Computed values

formula  case  functional  remark  result
CHOH(ads) → CH(ads) + OH(ads) on IrSi(011) with Si termination, axes b < a < c  -  optB88-vdW//rev-vdW-DF2  not checked against measurements  reaction energy with each species adsorbed separately -0.76 eV
amorphous Si3N4 with 4.3 NH2 and 4.3 NH per nm²  reaction N-H* + PCl3 → N-PCl2* + HCl, 1.16 nm² cell  r2SCAN+rVV10  not checked against measurements; its edge-sharing tetrahedra may be unusually reactive; one patch of a glass that a learned potential made; the slab has a lower form  overall reaction energy, separated reactants to separated products -0.70 eV
CNH* dissociation to CN* + H* at the (10-15) surface of ruthenium  -  r2SCAN+rVV10//rev-vdW-DF2  not checked against measurements  reaction energy with each species adsorbed separately -0.26 eV
amorphous Al2O3 with 7.2 OH/nm²  reaction AlMe3 → AlMe2* + Me* (AlMe3 = trimethylaluminium) at a full inhibitor layer of bis(dimethylamino)dimethylsilane (bound by SiMe2(NMe2)2 + H* → SiC4H12N* + C2H7N; 1.8 per nm²), 1.11 nm² cell  rev-vdW-DF2//r2SCAN+rVV10  not checked against measurements; one patch of a glass that a learned potential made; the slab has a lower form  adsorbed-product state energy with respect to the isolated reactants -0.59 eV
Mo (110), bare  reaction MoF6 → MoF4* + F* + F*, 1.12 nm² cell  r2SCAN+rVV10  not checked against measurements  adsorbed-product state energy with respect to the isolated reactants (with annealing of the surface) -6.16 eV
H transfer from adsorbed CH3N to the Mo/Si-terminated tetragonal MoSi2(110) surface to give CH2N* and H*  -  rev-vdW-DF2  not checked against measurements  reaction energy with each species adsorbed separately 0.33 eV
bare (001) face of tetragonal-phase SrTiO3, terminated by a TiO2 plane  etch step HCl(g) → Cl (on 1 Ti) + H (on 1 O) (HCl splitting its H-Cl bond, starting over Ti and O), 1.21 nm² cell  ωB97M-V//r2SCAN+rVV10  not checked against measurements  reaction energy relative to the separated reactants -1.93 eV
reaction Ir(EtCp)(chd)* + O* → Ir(cyclo[C(CHCH3)CHCHCHCH])(chd)* + OH* on Ir(111)  chd: 1,3-cyclohexadiene  rev-vdW-DF2  this method puts whole depositions too far uphill  reaction energy with each species adsorbed separately -2.73 eV
Cu (111), bare  reaction HfCp(NMe2)3 → Hf(C5H5)(NMe2)2* + NMe2* (HfCp(NMe2)3 = (cyclopentadienyl)tris(dimethylamido)hafnium) at a full inhibitor layer of acetic acid (bound by AcOH → C2H3O2* + ½ H2; 6.7 per nm²), less one molecule per cell,, 1.48 nm² cell  rev-vdW-DF2//r2SCAN+rVV10  not checked against measurements; a product has no bond to the surface, and might desorb; a surface atom is drawn up, over an unknown barrier; the inhibitors move aside, over an unknown barrier  adsorbed-product state energy with respect to the isolated reactants 0.27 eV
the reaction AlH3I* → AlH2I* + H* on Al/Sc-terminated Al3Sc(111)  -  optB88-vdW//rev-vdW-DF2  this method puts whole depositions too far uphill; a pose with a barely broken bond is lower  reaction energy with each species adsorbed separately -0.78 eV
amorphous SiO2 with 4.1 OH/nm²  reaction [C2H3O2]* + Hf(OtBu)4 → OtBu* + [C2H3O2]Hf(OtBu)3 (Hf(OtBu)4 = tetrakis(tert-butoxo)hafnium) at a full inhibitor layer of acetic acid (bound by AcOH + OH* → C2H3O2* + H2O; 3.4 per nm²), 1.45 nm² cell  HSE06-D3(BJ)//r2SCAN+rVV10  not checked against measurements; one patch of a glass that a learned potential made; the slab has a lower form  adsorbed-product state energy with respect to the isolated reactants -1.06 eV; overall reaction energy, separated reactants to separated products -0.12 eV
clean GaAs(110)  reaction N (adatom) + As (top layer) → N (top layer) + As (adatom) (an adatom's exchange into the top layer), 1.35 nm² cell  HSE06-D3(BJ)//r2SCAN+rVV10  not checked against measurements  reaction energy (negative = exothermic) -0.66 eV